First-principles data

formula	symmetry	system	theory	remark	result
tetragonal Al1 Ga1 Hf1	P4/nmm, tetragonal	(100)-oriented surface, d_slab = 3.8 Å	r2SCAN	-	average nearest-neighbor distance ⟨dNN⟩ 2.661 Å; slab thickness between the outermost nuclei 2.324 Å; minimum atomic pair distance r_min 2.618 Å
Ga2 La2 Mg1	-	(100) slab, thickness ≈ 8 Å, indices referred to the ordered cell, Sn substituted for the outermost Ga	PBEsol	-	average nearest-neighbor distance ⟨dNN⟩ 2.971 Å; thickness between the outermost atoms 6.439 Å; separation between a replacement atom and the closest atom in the rest of the thin film 2.817 Å
rhombohedral Ag2 Cl6 Zr1	R-3, rhombohedral	(0001)-oriented surface, d_slab = 11.7 Å	HSE06	-	average nearest-neighbor distance ⟨dNN⟩ 2.515 Å; slab thickness between the outermost nuclei 8.850 Å; minimum atomic pair distance r_min 2.403 Å
hexagonal Ga1 La1 Ni2	P63/mmc, hexagonal	(10-10)-oriented surface, d_slab = 14.4 Å	r2SCAN	-	average nearest-neighbor distance ⟨dNN⟩ 2.494 Å; slab thickness between the outermost nuclei 13.01 Å; minimum atomic pair distance r_min 2.357 Å
rhombohedral Fe (iron)	R-3m, rhombohedral	(0001)-oriented surface, d_slab = 3.9 Å	PBEsol	-	average nearest-neighbor distance ⟨dNN⟩ 2.270 Å; slab thickness between the outermost nuclei 1.787 Å; minimum atomic pair distance r_min 2.270 Å
orthorhombic B3 Nb2	Cmcm, orthorhombic	(001)-oriented surface, d_slab = 7.8 Å	r2SCAN	-	average nearest-neighbor distance ⟨dNN⟩ 2.018 Å; slab thickness between the outermost nuclei 6.191 Å; minimum atomic pair distance r_min 1.758 Å
monoclinic As1 Au1 Te1	C2/m, monoclinic	(001)-oriented surface, d_slab = 13.1 Å	r2SCAN	-	average nearest-neighbor distance ⟨dNN⟩ 2.554 Å; slab thickness between the outermost nuclei 11.85 Å; minimum atomic pair distance r_min 2.477 Å
tetragonal Cu1 Ni1 Pd1	I4mm, tetragonal	(110)-oriented surface, d_slab = 7.5 Å	r2SCAN	-	average nearest-neighbor distance ⟨dNN⟩ 2.445 Å; slab thickness between the outermost nuclei 5.856 Å; minimum atomic pair distance r_min 2.405 Å
trigonal Mg2 Se1 Te1	P3m1, trigonal	(11-20)-oriented surface, d_slab = 6.6 Å	HSE06	-	average nearest-neighbor distance ⟨dNN⟩ 2.578 Å; slab thickness between the outermost nuclei 4.938 Å; minimum atomic pair distance r_min 2.490 Å
monoclinic Ag1 Se4 Te1	P2/c, monoclinic	(110)-oriented surface, d_slab = 11.9 Å	PBEsol	-	average nearest-neighbor distance ⟨dNN⟩ 2.463 Å; slab thickness between the outermost nuclei 9.557 Å; minimum atomic pair distance r_min 2.323 Å
trigonal Co1 Cu1 In3	P3m1, trigonal	(11-20)-oriented surface, d_slab = 4.4 Å	r2SCAN	-	average nearest-neighbor distance ⟨dNN⟩ 2.596 Å; slab thickness between the outermost nuclei 2.946 Å; minimum atomic pair distance r_min 2.569 Å
TiW2NbO8	Cmm2	(010) surface, 3.4 Å film	r2SCAN	-	average nearest-neighbor distance ⟨dNN⟩ 1.924 Å; slab thickness between the outermost nuclei 2.542 Å; minimum atomic pair distance r_min 1.885 Å
tetragonal Mn1 Mo1 Sc2	P4mm, tetragonal	(110)-oriented surface, d_slab = 8.5 Å	r2SCAN	-	average nearest-neighbor distance ⟨dNN⟩ 2.564 Å; slab thickness between the outermost nuclei 6.992 Å; minimum atomic pair distance r_min 2.337 Å
orthorhombic Al2 Ni1 Sc1	Cmcm, orthorhombic	(001)-oriented surface, d_slab = 16.6 Å	r2SCAN	-	average nearest-neighbor distance ⟨dNN⟩ 2.459 Å; slab thickness between the outermost nuclei 15.77 Å; minimum atomic pair distance r_min 2.377 Å
CdHg4S2Se3	I-4m2	(100) surface, 6.4 Å film	r2SCAN	-	average nearest-neighbor distance ⟨dNN⟩ 2.572 Å; slab thickness between the outermost nuclei 4.745 Å; minimum atomic pair distance r_min 2.489 Å
tetragonal Ir2 V1 Zn1	P4/mmm, tetragonal	(110)-oriented surface, d_slab = 5.9 Å	r2SCAN	-	average nearest-neighbor distance ⟨dNN⟩ 2.541 Å; slab thickness between the outermost nuclei 4.503 Å; minimum atomic pair distance r_min 2.469 Å
hexagonal Sc3 Zr1	P63/mmc, hexagonal	(0001)-oriented surface, d_slab = 10.1 Å	r2SCAN	-	average nearest-neighbor distance ⟨dNN⟩ 3.067 Å; slab thickness between the outermost nuclei 7.585 Å; minimum atomic pair distance r_min 3.054 Å
Pb2Sn2HgS5	Cm	(010) surface, 8.3 Å film	HSE06	-	average nearest-neighbor distance ⟨dNN⟩ 2.555 Å; slab thickness between the outermost nuclei 7.286 Å; minimum atomic pair distance r_min 2.354 Å
Rh3Sn4	R-3m	(10-11) surface, 3.5 Å film	r2SCAN	-	average nearest-neighbor distance ⟨dNN⟩ 2.593 Å; slab thickness between the outermost nuclei 2.225 Å; minimum atomic pair distance r_min 2.572 Å
trigonal Pd1 Pt1 Se1 Te3	P3m1, trigonal	2D sheet, 3-layer stack	r²SCAN+D3(BJ)	-	average nearest-neighbor distance ⟨dNN⟩ 2.654 Å; thickness between the outermost atoms 28.23 Å; mean spacing of neighbouring layers 10.16 Å
trigonal Cd2 Hg1 Mg1 Te4	P3m1, trigonal	(11-20)-oriented surface, d_slab = 11.5 Å	HSE06	-	average nearest-neighbor distance ⟨dNN⟩ 2.782 Å; slab thickness between the outermost nuclei 9.636 Å; minimum atomic pair distance r_min 2.722 Å
Ti4Fe5Ga	P4/mmm	(110) surface, 6.2 Å film	r2SCAN	doubtful	average nearest-neighbor distance ⟨dNN⟩ 2.523 Å; slab thickness between the outermost nuclei 5.198 Å; minimum atomic pair distance r_min 2.453 Å
BaAuZnIn	R3m	(11-20) surface, 6.8 Å film	r2SCAN	-	average nearest-neighbor distance ⟨dNN⟩ 2.835 Å; slab thickness between the outermost nuclei 5.230 Å; minimum atomic pair distance r_min 2.578 Å
tetragonal Ca1 Ga3 Mg1	I-4m2, tetragonal	(100)-oriented surface, d_slab = 8.5 Å	r2SCAN	-	average nearest-neighbor distance ⟨dNN⟩ 2.693 Å; slab thickness between the outermost nuclei 7.133 Å; minimum atomic pair distance r_min 2.482 Å
rhombohedral P2 Sc1 Zr1	R-3m, rhombohedral	(11-20)-oriented surface, d_slab = 5.5 Å	r2SCAN	-	average nearest-neighbor distance ⟨dNN⟩ 2.575 Å; slab thickness between the outermost nuclei 3.929 Å; minimum atomic pair distance r_min 2.514 Å
TiFe2Si	Fm-3m	(110) surface, 4.0 Å film	r2SCAN	doubtful	average nearest-neighbor distance ⟨dNN⟩ 2.384 Å; slab thickness between the outermost nuclei 2.576 Å; minimum atomic pair distance r_min 2.365 Å
tetragonal La1 Ni1 Rh1 Sn2	P4/nmm, tetragonal	(100)-oriented surface, d_slab = 6.6 Å	r2SCAN	-	average nearest-neighbor distance ⟨dNN⟩ 2.669 Å; slab thickness between the outermost nuclei 4.876 Å; minimum atomic pair distance r_min 2.442 Å
Fe7Co2	P-3m1	(0001) surface, 7.3 Å film	r2SCAN	-	average nearest-neighbor distance ⟨dNN⟩ 2.369 Å; slab thickness between the outermost nuclei 6.345 Å; minimum atomic pair distance r_min 2.348 Å
hexagonal NaSe (sodium diselenide)	P63/mmc, hexagonal	(11-20)-oriented surface, d_slab = 4.7 Å	HSE06	-	average nearest-neighbor distance ⟨dNN⟩ 2.626 Å; slab thickness between the outermost nuclei 2.352 Å; minimum atomic pair distance r_min 2.418 Å
BaNiGa2	R-3m	(11-20) surface, 10.4 Å film	r2SCAN	-	average nearest-neighbor distance ⟨dNN⟩ 2.657 Å; slab thickness between the outermost nuclei 9.342 Å; minimum atomic pair distance r_min 2.370 Å
trigonal Lu2O2Se (lutetium oxyselenide)	P-3m1, trigonal	(11-20)-oriented surface, d_slab = 5.6 Å	HSE06	-	average nearest-neighbor distance ⟨dNN⟩ 2.301 Å; slab thickness between the outermost nuclei 4.236 Å; minimum atomic pair distance r_min 2.120 Å
rhombohedral Bi1 K1 Te2	R-3m, rhombohedral	(10-10)-oriented surface, d_slab = 6.5 Å	r2SCAN	-	average nearest-neighbor distance ⟨dNN⟩ 3.108 Å; slab thickness between the outermost nuclei 6.296 Å; minimum atomic pair distance r_min 2.810 Å